{"formula": "C1 N1 Ti4", "sg": "No. 74", "xc": "r2SCAN", "remark": "the magnetic order is undecided", "magnetic moment [μB/atom]": 0.08}
{"formula": "marcasite-type RuTe₂", "xc": "HSE06", "calculated least direct gap [eV]": 1.71}
{"formula": "mullite-type YMn₂O₅", "xc": "r2SCAN", "volume [Å³/atom]": 10.9}
{"formula": "Ag3 P2 Rb3", "sg": "No. 166", "xc": "r2SCAN", "volume [Å³/atom]": 28.8}
{"formula": "Al1 Tb2", "sg": "No. 62", "case": "(010)-oriented surface", "xc": "r2SCAN", "surface energy [J/m2]": 1.16}
{"formula": "Pd1 Y1", "sg": "No. 63", "xc": "r2SCAN", "density [g/cm³]": 7.26, "energy above competing phases [meV/atom]": -61, "cohesive energy [eV/atom]": 5.04, "states at Fermi level [per eV per atom]": 0.65}
{"formula": "Be1 Lu2 O4", "sg": "No. 62", "xc": "r2SCAN", "magnetic moment [μB/atom]": 0.00}
{"formula": "Mg1 S3 Zn2", "sg": "No. 36", "xc": "HSE06", "lattice thermal conductivity along a at 300 K by the Boltzmann equation in HSE06 [W/(m K)]": 14.44, "lattice thermal conductivity along b at 300 K by the Boltzmann equation in HSE06 [W/(m K)]": 15.37, "lattice thermal conductivity along c at 300 K by the Boltzmann equation in HSE06 [W/(m K)]": 16.73, "free path beyond which half of the heat is carried at 300 K by the Boltzmann equation in HSE06 [nm]": 288.1, "mean lattice thermal conductivity with one isotope of each element at 300 K by the Boltzmann equation in HSE06 [W/(m K)]": 15.96, "share of the heat-carrying phonons' scattering that is by four-phonon collisions at 300 K by the Boltzmann equation in HSE06 [%]": 9.4}
{"formula": "Al2 Ge1 Mg1 N4", "sg": "No. 31", "case": "temperature: 300", "xc": "Boltzmann equation in r2SCAN", "mean lattice thermal conductivity in r2SCAN at 300 K [W/(m K)]": 88.4, "lattice thermal conductivity in its worst direction at 300 K by the Boltzmann equation in r2SCAN [W/(m K)]": 83.56, "ratio of the best direction's lattice thermal conductivity to the worst's at 300 K by the Boltzmann equation in r2SCAN": 1.10, "mean width of the phonons, as a share of their frequency, at 300 K by the Boltzmann equation in r2SCAN [%]": 0.30, "share of the lattice thermal conductivity that is tunnelling between modes at 300 K by the Boltzmann equation in r2SCAN [%]": 0.26}
{"formula": "Ba2 Sn1 Te3", "sg": "No. 62", "xc": "r2SCAN+rVV10", "density [g/cm³]": 5.53, "energy above competing phases [meV/atom]": 125, "cohesive energy [eV/atom]": 3.95}
{"formula": "Ba4 Br1 Se3", "sg": "No. 139", "xc": "r2SCAN+rVV10", "calculated band gap [eV]": 0.00}
{"formula": "Fe3 Si1", "sg": "No. 225", "xc": "phonons alone in PBEsol, with the spins held in order, at 300 K", "phonon-limited resistivity at 300 K [μΩ cm]": 25.52, "phonon-limited mean free path of electrons at 300 K [nm]": 4.9, "observed": "resistivity = 130 μΩ cm (BiF3 type (D03))"}